Calculated properties

* tetragonal Mo-Rh-Al compound MoRh3Al2 (space group P4/mmm): SevenNet-l3i5 (machine-learned potential) frequency of the lowest Γ-point optical mode (negative values denote imaginary frequencies) 87.62 cm⁻¹
* tetragonal Y-Zr-Ir-Al compound YZrIr2Al (space group I-4m2), +1.2% uniaxial strain along [001]: DFT-HSE06 frequency of the lowest Γ-point optical mode (negative values denote imaginary frequencies) 88.29 cm⁻¹
* tetragonal Ti-Mo-Ni compound Ti2MoNi (space group P4/mmm): EAM (force field) frequency of the lowest Γ-point optical mode (negative values denote imaginary frequencies) 151.3 cm⁻¹
* trigonal barium strontium tantalum oxide (Ba3SrTa2O9) (space group P-3m1), -1.2% biaxial strain in the (10-10) plane: DFT-r2SCAN frequency of the lowest Γ-point optical mode (negative values denote imaginary frequencies) -98.00 cm⁻¹
* Heusler Ru2MnSb: DFT-PBEsol frequency of the lowest Γ-point optical mode (negative values denote imaginary frequencies) 183.9 cm⁻¹
* Hg5Se4Te (space group R3m), -2.4% uniaxial strain along [0001]: SevenNet-0 (machine-learned potential) frequency of the lowest Γ-point optical mode (negative values denote imaginary frequencies) 12.77 cm⁻¹
* orthorhombic titanium niobium vanadium nitride (TiNb2VN4) (space group Pmm2): PET-OMAD-S (machine-learned potential) frequency of the lowest Γ-point optical mode (negative values denote imaginary frequencies) 201.1 cm⁻¹
* rhombohedral Lu2MgGeO6 (space group R3), -2.4% biaxial strain in the (0001) plane: DFT-PBEsol frequency of the lowest Γ-point optical mode (negative values denote imaginary frequencies) 128.7 cm⁻¹, mean electronic dielectric constant ε_∞ 4.144, zero-frequency electronic refractive index (directional average) 2.036, refractive index difference n_e − n_o -0.028